Calculated properties

a-SiO2 slab with 4.1 surface OH per nm², tetrakis(dimethylamido)hafnium adsorbed on a full inhibitor layer of (3-aminopropyl)triethoxysilane (bound by APTES + H* → SiC7H18NO2* + C2H6O; 1.4 per nm²), 1.45 nm² cell, gas at 10 Pa; transition-state theory on optB88-vdW//r2SCAN+rVV10 (remark: not checked against measurements; one patch of a glass that a learned potential made; the slab has a lower form; with estimated vibrations); log10 θ_eq of the intact molecule at 250 °C, neglecting reactions -6.8